BaB2SnO6 in R-3, -0.5% biaxial strain in the (0001) plane by r²SCAN -> cell volume per atom 12.9 Å3/atom
monoclinic TlCdInI2Br4 in C2, monoclinic by rev-vdW-DF2 -> ΔH_f -1.01 eV per atom
orthorhombic EuMg2Au in Cmcm, orthorhombic by GGA-PBEsol -> ΔH_f -0.51 eV per atom
tetragonal Si2GeC in P-4m2, tetragonal by AM05 -> electronic DOS in a window of about ±0.4 eV centered on the Fermi energy 0.212 states/eV per atom
cubic spinel CdIn2O4, uniaxial [001] strain of +1% by PBE0 -> calculated bandgap energy 3.22 eV
hexagonal Ti2Al in P63/mmc, hexagonal by LAK -> cell volume per atom 16.9 Å3/atom
rhombohedral Sc2ZnGeO6 in R-3, rhombohedral by SevenNet-0 (machine-learned potential) -> ΔH_f -2.50 eV per atom
cubic MgZrPd2 in Fm-3m, cubic by HSE -> electronic DOS in a window of about ±0.2 eV centered on the Fermi energy 0.487 states/eV per atom, ⟨v_F⟩ 6.771 10⁵ m/s